crystal; space group; functional; bare Drude plasma energy [eV]; lowest principal unscreened plasma frequency [eV]; energy of the lowest-lying plasmon [eV]; solar absorptance of an opaque sample [%]; daylight transmittance of a 10 nm film [%]; bandwidth of hyperbolic dispersion [eV]
MnFeCo2; P4/mmm; r2SCAN meta-GGA; 4.50; 4.42; 7.40; 43; 19; 0.00